DFT results

ωB97M-V/SMD//B3LYP-D4 run on Ta–N bond cleavage in TaO(OH)₂-NHTaO(OH)₂ (a cluster model of an oxidized tantalum nitride surface) by HF₂⁻ in aqueous solution, 3 additional explicit H₂O, etchant at 1 mol L⁻¹, path starting with binding of the new group at the metal center (remark: this method missed its lab check; the change with temperature is unreliable; the metal has fewer neighbors than in many solids, so may react far more easily than its film; the metal may hold too few waters; ωB97M-V's barriers on metals are below measured ones; forms with a further bridge, which can be much lower, were left out) finished: maximum Gibbs energy rise from the reactants or any minimum to a later transition state at 80 °C = 46.0 kJ mol⁻¹, log10 of the pseudo-first-order Eyring rate constant per bond in s⁻¹ at 80 °C and 1 mol/L etchant = 6.1
ωB97M-V/SMD//B3LYP-D4 run on aqueous Si(GeH₃)(OH)₂-GeH₃ + OH⁻ reaction (Si–Ge cleavage, SiGe cluster model), no added explicit waters, c(etchant) = 1 mol dm⁻³, via an associative pathway (remark: this method missed its lab check; the change with temperature is unreliable; with so few waters the barrier may be far off; ωB97M-V's barriers for Ge and SiGe are far above those from measured etch rates) finished: maximum Gibbs energy rise from the reactants or any minimum to a later transition state at 80 °C = 55.8 kJ mol⁻¹, log10 of the pseudo-first-order Eyring rate constant per bond in s⁻¹ at 80 °C and 1 mol/L etchant = 4.6
ωB97M-V/SMD//B3LYP-D4 run on Si–Si oxidation by HO₂⁻(aq) in silicon modeled as the SiH₂(SiH₃)-SiH₃ cluster, stepwise oxidation mechanism, +1 explicit H2O, 1 M etchant (remark: this method missed its lab check; the change with temperature is unreliable; with so few waters the barrier may be far off) finished: maximum Gibbs energy rise from the reactants or any minimum to a later transition state at 80 °C = 44.8 kJ mol⁻¹, log10 of the pseudo-first-order Eyring rate constant per bond in s⁻¹ at 80 °C and 1 mol/L etchant = 6.2
ωB97M-V/SMD//B3LYP-D4 run on the aqueous oxidation of the Si-Sn bond of SiH3-SnH3 (a cluster model of SiGeSn) by HO2⁻, 3 further explicit waters, etchant at 1 mol/L, multistep oxidation (remark: this method missed its lab check; the change with temperature is unreliable) finished: maximum Gibbs energy rise from the reactants or any minimum to a later transition state at 80 °C = 39.9 kJ mol⁻¹, log10 of the pseudo-first-order Eyring rate constant per bond in s⁻¹ at 80 °C and 1 mol/L etchant = 7.0
ωB97M-V/SMD//B3LYP-D4 run on attack of OH⁻, accompanied by N(CH₃)₄⁺, that cleaves the Ge–Si bond of GeH(SiH₃)₂-SiH₃ (a molecular model of SiGe) in water, 1 M pre-complexed etchant, +3 explicit H2O, direct reaction, no adduct formed (remark: this method missed its lab check; the change with temperature is unreliable; ωB97M-V's barriers for Ge and SiGe are far above those from measured etch rates) finished: maximum Gibbs energy rise from the reactants or any minimum to a later transition state at 80 °C = 129.6 kJ mol⁻¹, log₁₀(k_TST/s⁻¹) per bond (80 °C, [preassociated etchant] = 1 M) = -6.3
ωB97M-V/SMD//B3LYP-D4 run on the aqueous cleavage of the Si-Si bond of Si(OH)F-Si on an edge of a ten-atom cage cut from silicon and capped with H, as on a (100) face (a cluster model of silicon) by HF2⁻ with NH4⁺, 3 further explicit waters, etchant at 1 mol/L, its parts already together, associative path (remark: this method missed its lab check; the change with temperature is unreliable) finished: maximum Gibbs energy rise from the reactants or any minimum to a later transition state at 80 °C = 52.9 kJ mol⁻¹, log₁₀(k_TST/s⁻¹) per bond (80 °C, [preassociated etchant] = 1 M) = 5.0
ωB97M-V/SMD//B3LYP-D4 run on H₂PO₄⁻-induced Si–N scission of Si(OSiH₃)₃-NHSiH₃ (SiON cluster model) in water, 3 additional explicit water molecules, 1 M etchant, associative mechanism (remark: this method missed its lab check; the change with temperature is unreliable; ωB97M-V's Si-N barriers are far below those from measured etch rates) finished: maximum Gibbs energy rise from the reactants or any minimum to a later transition state at 80 °C = 78.3 kJ mol⁻¹, log10 of the pseudo-first-order Eyring rate constant per bond in s⁻¹ at 80 °C and 1 mol/L etchant = 1.3, maximum Gibbs energy rise from the reactants or any minimum to a later transition state at 160 °C = 97.1 kJ mol⁻¹, log10 of the pseudo-first-order Eyring rate constant per bond in s⁻¹ at 160 °C and 1 mol/L etchant = 1.2
ωB97M-V/SMD//B3LYP-D4 run on Sn(OH)₃-OZn(OH)(H₂O)₂ cluster (model of an In-, Ga-, Zn- or Sn-based oxide such as IGZO or ITO) undergoing Sn-O bond cleavage by H₃PO₄ in aqueous solution, 3 additional explicit H₂O, etchant at 1 mol L⁻¹, path starting with binding of the new group at the metal center (remark: this method missed its lab check; the change with temperature is unreliable; the metal has fewer neighbors than in many solids, so may react far more easily than its film; the metal may hold too few waters; ωB97M-V's barriers on metals are below measured ones; forms with a further bridge, which can be much lower, were left out) finished: maximum Gibbs energy rise from the reactants or any minimum to a later transition state at 80 °C = 41.9 kJ mol⁻¹, log10 of the pseudo-first-order Eyring rate constant per bond in s⁻¹ at 80 °C and 1 mol/L etchant = 6.7, maximum Gibbs energy rise from the reactants or any minimum to a later transition state at 160 °C = 42.9 kJ mol⁻¹, log10 of the pseudo-first-order Eyring rate constant per bond in s⁻¹ at 160 °C and 1 mol/L etchant = 7.8
ωB97M-V/SMD//B3LYP-D4 run on aqueous-phase oxidation of the Ge-Ge bond of Ge(OH)₃-GeH₃ (Ge cluster model) by H₂O₂ + NH₃, nonconcerted oxidation, 3 additional explicit H₂O, 1 M preformed etchant complex (remark: this method missed its lab check; the change with temperature is unreliable; probably too high, as this functional overestimates saddles with a long O-O bond; ωB97M-V's barriers for Ge and SiGe are far above those from measured etch rates) finished: maximum Gibbs energy rise from the reactants or any minimum to a later transition state at 80 °C = 116.7 kJ mol⁻¹, log₁₀(k_TST/s⁻¹) per bond (80 °C, [preassociated etchant] = 1 M) = -4.4
ωB97M-V/SMD//B3LYP-D4 run on aqueous oxidation of the Si-Ge bond of Si(OH)2-Ge on an edge of a ten-atom cage cut from silicon and capped with H, as on a (100) face, with Si elsewhere (a cluster model of SiGe) by H2O2, microsolvated by 3 additional H2O, c(etchant) = 1 mol/L, oxidation in multiple steps (remark: this method missed its lab check; the change with temperature is unreliable; ωB97M-V's barriers for Ge and SiGe are far above those from measured etch rates) finished: maximum Gibbs energy rise from the reactants or any minimum to a later transition state at 80 °C = 91.5 kJ mol⁻¹, log10 of the pseudo-first-order Eyring rate constant per bond in s⁻¹ at 80 °C and 1 mol/L etchant = -0.7
ωB97M-V/SMD//B3LYP-D4 run on the aqueous cleavage of the Si-Ge bond of SiH(GeH3)(OH)-GeH3 (a cluster model of SiGe) by NH2O⁻, 3 further explicit waters, etchant at 1 mol/L, associative path (remark: this method missed its lab check; the change with temperature is unreliable; ωB97M-V's barriers for Ge and SiGe are far above those from measured etch rates) finished: maximum Gibbs energy rise from the reactants or any minimum to a later transition state at 80 °C = 38.8 kJ mol⁻¹, log10 of the pseudo-first-order Eyring rate constant per bond in s⁻¹ at 80 °C and 1 mol/L etchant = 7.1
ωB97M-V/SMD//B3LYP-D4 run on the aqueous cleavage of the Si-O bond of SiH(CH3)2-OSiH3 (a cluster model of a silylated oxide or low-k film) by HF with H3O⁺, 3 further explicit waters, etchant at 1 mol/L, its parts already together, direct path with no adduct (remark: this method missed its lab check; the change with temperature is unreliable) finished: maximum Gibbs energy rise from the reactants or any minimum to a later transition state at 80 °C = 80.1 kJ mol⁻¹, log₁₀(k_TST/s⁻¹) per bond (80 °C, [preassociated etchant] = 1 M) = 1.0